DFT results

Task: estimate the r2SCAN result for Zr2Y3N4 [C2/m].
Answer: hyperbolic bandwidth 0.00 eV, C*_ab 14, L* 70, a* value -3, CIELAB b* 14 and minimum ħω_p over polarizations 2.30 eV

Q: What does Boltzmann equation in r2SCAN, with Mg's mass set to 175 give for ordered Mg0.5Hg0.5O [R-3m] (temperature: 300, mass of: Mg, mass: 175.0)?
A: The coherence fraction κ_C/(κ_P + κ_C) at 300 K from r2SCAN BTE calculations with one element's mass modified is 0.78 %, the r2SCAN BTE 4ph share of heat-carrying phonon scattering at T = 300 K with mass substitution on one element is 11.8 %, the mean free path above which phonons carry half of the heat at 300 K (Boltzmann transport equation, r²SCAN, altered mass for one element) is 54.2 nm, the a-axis lattice thermal conductivity κ_lat at 300 K with mass substitution on one element (r2SCAN, phonon BTE) is 12.45 W/(m K), the phonon thermal conductivity along the b axis at T = 300 K from r²SCAN Boltzmann transport calculations with the mass of one atomic species modified is 12.45 W/(m K) and the c-axis lattice thermal conductivity at 300 K from the Boltzmann transport equation in r2SCAN with the atomic mass of one element altered is 25.60 W/(m K).

Task: estimate the r2SCAN result for Sc6Ru5 [Immm].
Answer: volume per atom 17.7 Å³ per atom

Task: estimate the r2SCAN, for the best-conducting or the mean polarisation result for LiY12Co6 [Im-3] (remark: above a zero of ε1 at 0.38 eV that is too damped to count).
Answer: lowest plasmon energy for the most conductive or the average polarisation 12.59 eV

Q: What does r2SCAN+rVV10 give for Li3Mg4Ga [R-3m]?
A: The shear elastic modulus is 25 GPa and the E-modulus is 60 GPa.

Task: estimate the r2SCAN result for Mo4Ti [I4/m].
Answer: ΔH_f -0.12 eV atom⁻¹

Q: What does LDA give for Ti6N5 [C2/m] (compare: elements)?
A: The V_0 (LDA) is 9.88 Å³ per atom and the E_f (LDA) is -2.061 eV atom⁻¹.

Task: estimate the r2SCAN result for RhFe3As8 [P2/m].
Answer: volume per atom 15.8 Å³ per atom

Q: What does r2SCAN give for SnIn3O6 [R-3]?
A: The smallest principal value of the phonon-limited resistivity tensor at 300 K is 16.75 μΩ cm.

Q: What does r2SCAN give for Cu3In2AlSe6 [C2]?
A: The κ_L along a at 300 K (BTE, r2SCAN) is 4.32 W/(m K), the κ_lat,b (300 K, BTE, r2SCAN) is 4.62 W/(m K), the κ_L,c(300 K) from DFT (r2SCAN) + phonon BTE is 4.57 W/(m K), the phonon mean free path at 50% cumulative lattice thermal conductivity at 300 K (BTE, r2SCAN) is 210.7 nm, the κ_L (avg., isotopically pure, 300 K, r2SCAN-BTE) is 4.52 W/(m K) and the four-phonon scattering fraction for heat-carrying modes at 300 K from the Boltzmann transport equation with r2SCAN is 15.3 %.

Q: What does r2SCAN give for Au3Rh2Y3 [P4/mmm]?
A: The volume per atom is 20.2 Å³ per atom.

Q: What does r2SCAN+U give for PbNi2V2O8 [I41cd]?
A: The lowest zone-center optical phonon frequency is 56 cm-1.

Task: estimate the r2SCAN+rVV10 result for InCuLu [P-62m].
Answer: Drude plasma frequency for E ∥ a 2.67 eV, intraband plasma frequency for b-axis polarisation 2.67 eV, unscreened plasma frequency along c 5.97 eV and largest principal value of the plasma frequency tensor 5.97 eV

Task: estimate the r2SCAN result for LaIrGe2 [Cmcm].
Answer: mass density 9.44 g/cm^3, formation energy with respect to competing phases -26 meV atom⁻¹ and total density of states (TDOS) at E_F 0.46 per eV per atom

Q: What does r2SCAN give for ScY3S6 [R3]?
A: The magnetic moment per atom is 0.00 μB/atom.

Q: What does HSE06 give for scheelite-type ZnCaF4?
A: The calculated smallest valence-to-conduction band separation at the same k-point is 7.84 eV.

Q: What does r2SCAN give for Y5Gd3O12 [P1]?
A: The shear elastic modulus is 63 GPa and the E-modulus is 165 GPa.

Task: estimate the r2SCAN result for Cd3NaO4 [Cmmm].
Answer: ΔH_f -1.20 eV atom⁻¹

Q: What does r2SCAN give for Sr7SnB6O18 [R-3]?
A: The magnetic moment per atom is 0.00 μB/atom.

Q: What does HSE06 give for Cd2MgS3 [Imm2]?
A: The calculated smallest valence-to-conduction band separation at the same k-point is 2.82 eV.

Q: What does HSE06, on the structure from r2SCANh, of the electrons alone, at long wavelengths give for ZnCdMg14O16 [P4/mmm]?
A: The refractive index from the HSE06 hybrid functional is 1.778 and the HSE06 birefringence is 0.012.

Task: estimate the HSE06 result for LuAsO4 [I41/amd].
Answer: calculated smallest valence-to-conduction band separation at the same k-point 5.98 eV

Q: What does r2SCAN give for Nb4InC2 [Cmcm]?
A: The shear elastic modulus is 88 GPa and the E-modulus is 232 GPa.

Q: What does r2SCAN give for AlIr4Sc3 [Pmmm]?
A: The electrical resistivity at 300 K is 6.0 μΩ cm.

Q: What does HSE06 give for Bi2MnSe4 [C2/m]?
A: The calculated band-gap energy is 1.46 eV.

Q: What does r2SCAN give for the Cu3KTe3(11-26) surface [R-3]?
A: The E_vac − E_F is 3.96 eV.

Task: estimate the r2SCAN+rVV10 result for Sc5SiTe4 [I4/m] (remark: the magnetic order is undecided).
Answer: max. atomic moment 0.10 μB, saturation magnetization 0.03 T, abs(P(E_F)) 6 % and energy by which FM order is favored over the best competing order 3 meV per magnetic atom

Q: What does r2SCAN give for the hexagonal molybdenum phosphide(10-10) surface?
A: The surface energy per unit area is 2.29 J m⁻².

Task: estimate the r2SCAN result for In3Pu [Pm-3m].
Answer: max. atomic moment 5.30 μB, saturation magnetization 0.00 T, abs(P(E_F)) 0.00 % and energy by which FM order is favored over the best competing order -97 meV per magnetic atom

Q: What does r2SCAN give for SnIn2O5 [I41/amd]?
A: The mass density is 5.83 g/cm^3, the formation energy with respect to competing phases is 198 meV atom⁻¹ and the E_coh is 4.41 eV atom⁻¹.

Task: estimate the r2SCAN+U+rVV10 result for the InCrB2O6(10-14) surface [R-3].
Answer: surface energy per unit area 1.27 J m⁻²

Q: What does r2SCAN, from the Fermi surface give for Ru4SrSb12 [Im-3]?
A: The average Drude plasma frequency is 1.59 eV.